At the rev-vdW-DF2 level, *SiHN(C(CH₃)(NCH₃))(CH₃) → *Me-amd + *SiH over Rh(111) (Me-amd: N,N'-dimethylacetamidinate) shows a d(N–Si) at the transition state for the bond being cleaved of 2.35 Å, an abs(ν_imag) at the TS, rigid slab of 193 cm^-1, a Bader charge on the adsorbate in the transition state (net) of 0.63 e and a zero-point energy correction to the forward activation energy of -0.03 eV.